Calculated properties

HSE06-D3//r²SCAN+rVV10 predicts that hexafluoroacetylacetone (enol) adsorbed on hydroxylated monoclinic HfO2(-111), with 2.3 terminal OH, 2.3 bridging OH and 2.3 H2O per nm² (coverage 0.76 per nm², intact) (remark: not checked against measurements; at best metastable, as a reacted form is lower in r2SCAN+rVV10; a bond of the surface opens) has an adsorption energy E_ads (negative = exothermic) of -0.86 eV.